Compound & Space group & Case & experimental value & Functional & Remark & Magnetic moment [Bohr magnetons per atom] \\
\hline
In4 Mn1 Rh5 & P4/mmm & (101) surface, 9.3 Å film & - & r²SCAN & - & 0.46 \\
SmFeO3 & Pnma & - & saturation moment per atom 0.0082 μB (orthoferrite, in a saturating field, weak ferromagnetic moment of canted antiferromagnet) & HSE06 & doubtful: the cells may differ in a second way, such as a distortion that only some of them made, so their differences needn't come from the stated change & 2.00 \\